A surface In atom (bonded to 4 O; 4.3 Å below the adsorbate-free surface's top heavy atom) beside the adsorbed product of the step O-H* + O-AlMe(OiPr)* → (O)2Al(OiPr)* + CH4 (earlier: AlMe2(OiPr) monomer binds at O-H and loses Me as CH4) on a-InGaZnO4 (6.9 OH/nm²) (θ = 0.86 nm⁻²) was studied in PBEsol ΔSCF on r²SCAN+rVV10 geometries (remark: its lab check passed, but had no case like this; one small patch, and a learned potential made the glass; the surface is metastable, as it has a lower form; the product may have lower forms), where its ΔEB(In 3d5/2) relative to the substrate line equals -0.06 eV.

Within ωB97X-D3(BJ), gaseous Co(cyclo[C(CH2CH2)CHCHCHCH])(EtCp) (remark: a species has a lower, rearranged form) is found to have an electric dipole moment of 0.53 D.

Within r2SCAN, an O atom (bonded to 1 Ga and 2 Zn at 1.81 to 1.93 Å) in non-crystalline Ga-Zn oxide of metal composition Ga:Zn = 1:5 (quenched, defect-free, sample ID 7) (remark: such values missed their lab check; a learned potential made the glass) is found to have a NQCC C_Q for ¹⁷O of 3.82 MHz and a quadrupole asymmetry parameter η of 0.66.

Within DD-r²SCAN, a vacancy of O next to a vacancy of O in α-quartz SiO2 (P3221) (net spin 0 μB at charge 0 and 1 μB at charge -1, in a metastable form at charge 0) is found to have a total mass-weighted distortion ΔQ (0/-1) of 4.01 amu^½ Å and a ΔR_max between charge states 0 and -1 of 0.38 Å.

Aluminum-site cobalt in Ga7AlAs8 (F-43m) (atomically ordered alloy, growth limit most favourable to defect formation, cobalt and aluminum chemical potentials of -0.17 and -0.91 eV, respectively, measured from the elements) was studied in r²SCAN with HSE06 band edges (remark: not checked against measurements), where its defect formation energy ΔHD,q (q = 0, EF = EV) equals 1.41 eV, its defect formation energy ΔHD,q (q = -1, EF = EV) equals 1.62 eV, its defect formation energy ΔHD,q (q = -2, EF = EV) equals 3.29 eV and its defect formation enthalpy with the Fermi energy at midgap equals 0.88 eV.

Within PBEsol, the band of the antisymmetric N-C stretch of CH3 bonded to N (mixed with the rock of CH3 bonded to N; the higher in wavenumber of 2 such; one mode per cell) at the reacting site before the step NMe2* + H* → HNMe2 (earlier: HNMe2 dissociates at a bond to H) on pristine Ir(111) (supercell cross-section 1.0 nm²) (remark: not checked against measurements) is found to have an infrared band strength per cell for out-of-plane polarisation of 0.0 km/mol.

a (110) superlattice of perovskite SrTiO3 and SrZrO3 (2 and 2 cation planes in turn, stress-free) was studied in r²SCAN+rVV10 (remark: not checked against measurements), where its ΔEf w.r.t. 0.5 SrTiO3 + 0.5 SrZrO3 (both perovskite) equals 88.8 meV per formula unit.

Titanium-site potassium in tetragonal BaTiO3 was studied in r2SCAN (remark: the perfect host is probably unstable at 0 K), where its closest potassium–oxygen distance, charge state +1 equals 2.38 Å, its K dopant offset from the lattice site at q = +1 equals 0.46 Å, its closest potassium–oxygen distance, charge state -3 equals 2.27 Å and its K dopant offset from the lattice site at q = -3 equals 0.06 Å.

Within RPBE//rev-vdW-DF2, the reaction MoCl5* + SiCl3* → MoCl4* + SiCl4* on Mo/Si-terminated tetragonal MoSi2(110) is found to have a reaction barrier referenced to the separately adsorbed reactants of 0.73 eV.

An ordered monolayer of the amine C4H11N (R-NH2 → RNH2*, R = butyl) on clean nickel (111) surface (3.85 molecules/nm², 1 per cell) was studied in optB88-vdW on rev-vdW-DF2 geometries (remark: not checked against measurements), where its reaction energy per molecule relative to the uncoated surface and gas-phase molecules (negative = favorable) equals -1.22 eV.

Within r2SCAN, bismuth at the Σ13 (510)[001] symmetric tilt boundary of body-centered cubic Mo (replacing the least crowded molybdenum atom, one solute atom for every 0.76 nm²) (remark: this method missed its lab check) is found to have a segregation energy relative to a substitutional site in bulk Mo (negative = favorable segregation) of -1.93 eV.

Within transition-state theory with Eckart tunneling on PW6B95-D3(BJ)//ωB97X-D3(BJ), the gas-phase protolysis GeH4 + CH3C(O)OH → GeH3OC(CH3)(O) + H2 (remark: the same calculation in ωB97M-V missed its lab check on rates) is found to have a log10 k at 100 °C (high-pressure limit, k in cm³ molecule⁻¹ s⁻¹) of -33.6, a log10 k at 200 °C (high-pressure limit, k in cm³ molecule⁻¹ s⁻¹) of -29.3, a log10 k at 300 °C (high-pressure limit, k in cm³ molecule⁻¹ s⁻¹) of -26.4 and a log10 k at 400 °C (high-pressure limit, k in cm³ molecule⁻¹ s⁻¹) of -24.4.

Within HSE06, the fluorine–fluorine complex (F_O–F_O) in zircon-type HfSiO4 (charge +1, spin 1/2, about C2 symmetry, nucleus: F with 1 Si at 1.79 Å and 2 Hf at 2.22 to 2.35 Å, part of the defect, 1.79 Å from the atom with the most spin, mean of 2 alike) (remark: this charge is never the stable one) is found to have a Voronoi spin population of the atom of 0.110 electrons, a s-orbital spin population in the atom's PAW sphere of 0.009 electrons and a p-projected spin magnetization within the atom's PAW sphere of 0.060 electrons.

Within optB88-vdW//rev-vdW-DF2, HCHO adsorbed on Ru(0001) precovered with 2.0 CH2CHCHCH2 per nm² (1.02 nm² cell) (remark: the same calculation in rev-vdW-DF2 missed its lab check on clean surfaces) is found to have an adsorption energy ΔE_ads (exothermic negative) of -1.47 eV and a shift in adsorption energy vs. the clean surface (positive if weaker) of -0.11 eV.

Germanium-site aluminum in α-quartz GeO2 (Q = +1, S = 1, ~C2) was studied in r²SCAN on HSE06 geometries, where its spin population summed over all Al atoms equals -0.02 electrons, its spin population summed over all Ge atoms equals -0.04 electrons and its spin population summed over all O atoms equals 2.06 electrons.

Within rev-vdW-DF2//r²SCAN+rVV10, hydroxylated β-Ga2O3(010) (5.8 terminal + 5.8 bridging OH per nm²) with adsorbed RuO4 (adsorbed without dissociation, 0.73/nm²) (remark: not checked against measurements) is found to have an adsorbate binding energy Eb (more negative = stronger binding) of -0.51 eV.

Within optB88-vdW on rev-vdW-DF2 geometries, an ordered monolayer of the thiol C12H23F3S (R-SH → RS* + ½ H2, R = 12,12,12-trifluorododecyl) on clean aluminum (111) surface (3.63 molecules/nm², 1 per cell) (remark: not checked against measurements; a thicker slab binds a little more weakly) is found to have a reaction energy per molecule relative to the uncoated surface and gas-phase molecules (negative = favorable) of -2.70 eV.

interstitial O near the interface of amorphous ZrO2 on amorphous SiO2 (0.6 Å into the amorphous ZrO2 from interface 1, bonded to 2 O at charge +2, bonded to 2 Si + 1 Zr at charge -2) was studied in r2SCAN (remark: one site in one model; includes a wider rearrangement of the stack; the defect moves or rebonds away from this site; not converged with the cell's size; its depth differs with its charge; the same calculation in HSE06 missed its lab check), where its effective correlation energy U (negative for negative-U behavior), charge state 0 equals 0.57 eV.

planar-constrained hexagonal h-GaN with 8.33% of the cations replaced by Zn and 8.33% by Ti (Ga40Zn4Ti4N48 SQS supercell, one configuration, coherent with wurtzite (0001) at 0% biaxial strain) was studied in HSE06 on r²SCAN+rVV10 geometries (remark: this method missed its lab check), where its calculated VBM–CBM gap (counting any defect levels) equals 2.9 eV.

Within RPBE on r²SCAN geometries, dissolved Os in VN (P-6m2) (rich limits set by the pure elements or spontaneous vacancies, ignoring other compounds) (remark: the same calculation in r2SCAN missed its lab check) is found to have an equilibrium activation energy Q for diffusion via V vacancies in the V-rich limit, measured from its lowest-energy site of 6.27 eV and an activation energy for V-vacancy-mediated diffusion at equilibrium under N-rich conditions, referenced to the most stable site of 4.32 eV.

an O vacancy next to 2 substitutional N on 2 neighboring O sites, near the interface of amorphous La2O3 on amorphous SiO2 (a-La2O3 side of interface 1, d = 1.8 Å) was studied in HSE06 (remark: one site in one model; the defect moves or rebonds away from this site), where its total spin moment in charge state -2 equals 0.00 μ_B and its largest atomic Hirshfeld spin population, on La, charge state -2 equals 0.11 μ_B.

AlAs:Be (F-43m, N_Be = 3.4×10²⁰ cm⁻³, 1.56% of Al sites) (neutral dopants on a regular lattice, r2SCAN cell of the dopant-free crystal, SOC off) was studied in r2SCAN (remark: not checked against measurements), where its cell volume times rms matrix element of the dopant potential between valence states separated by 0.48 Å⁻¹ and lying 0.13 eV from the band edge equals 34 eV Å³.

the reaction Cu(dmap)* → Cu(CH3N(CH3)CH2C(CH3)O)* + H* on Al/Cu-terminated θ-CuAl2(101) (dmap: 1-dimethylamino-2-propoxide) was studied in harmonic transition-state theory on optB88-vdW//rev-vdW-DF2 (remark: the same calculation in rev-vdW-DF2 missed its lab check on barriers; the barrier may be too low, as DFT didn't follow the whole path), where its log10 of the forward rate coefficient in s⁻¹ at 200 °C equals -2.9, its log10 of the forward rate coefficient in s⁻¹ at 300 °C equals 0.0, its log10 of the forward rate coefficient in s⁻¹ at 400 °C equals 2.1 and its log10 of the site-normalized backward rate constant in s⁻¹ at unit coverages, 300 °C equals 5.8.

Within LAK on r²SCAN geometries, a Zn atom (bonded to 4 O; 3.65 Å from the defect) at an O vacancy with one H 2.7 Å away (charge -1; as H on metal; the missing O was bonded to 1 In, 1 Ga and 1 Zn; the metals nearest to the vacant site are Ga at 1.6 Å, Zn at 1.7 Å, In at 2.3 Å, Zn at 3.2 Å and Zn at 3.7 Å) in amorphous indium gallium zinc oxide with an atomic ratio of In:Ga:Zn = 5:1:6 (remark: such values missed their lab check; a learned potential made the glass; it may ionize in a larger cell; metals trap two of the electrons, and in HSE06 such forms are almost never as stable as charge +1) is found to have a nuclear quadrupole coupling constant C_Q of ⁶⁷Zn of -16.8 MHz.